Simulation summary

[HSE06] trigonal Ta3Ru2CN4 (space group P3m1): density of states within about 0.2 eV of the Fermi level = 0.500 states/eV per atom
[r2SCAN] PtNi2CuTi4 (space group P4mm): volume = 14 Å³/atom
[r2SCAN] rhombohedral TiNbMo2O6 (space group R3), at a pressure of 2.5 GPa: volume = 11 Å³/atom
[r2SCAN] IrCo5Ni (space group Cmmm), +2% biaxial strain in the (100) plane (remark: doubtful): volume = 12 Å³/atom
[r2SCAN] BaRh2O6 (space group P-31m) (remark: doubtful: the average over energy may be far from the value at the Fermi level itself, and can even change the other way): density of states within about 0.2 eV of the Fermi level = 0.526 states/eV per atom
[evGW0@r2SCAN] orthorhombic MgHg3Se2Te2 (space group Cmm2): theoretical band gap = 0.6 eV
[HSE06] LaPdSb (space group P63/mmc): theoretical band gap = 0.0 eV
[PBEsol] monoclinic Pt2MoTeSe5 (space group Cm): volume = 21 Å³/atom
[PBEsol] tetragonal CeAu2Si2 (space group I4/mmm): net moment = 0.1 μB/atom
[HSE06] tetragonal Ir4Ag3 (space group I4/mmm): theoretical band gap = 0.0 eV
[r2SCAN+rVV10] W4S2Te3Se3 (space group Pm): lattice constant a = 5.801 Å, lattice constant b = 3.352 Å, lattice constant c = 13.43 Å, density = 9.025 g/cm³, mean distance to the nearest neighbour = 2.520 Å, β of the conventional cell = 90.62 °
[HSEsol] hexagonal MoVS2Se2 (space group P-6m2): theoretical band gap = 0.0 eV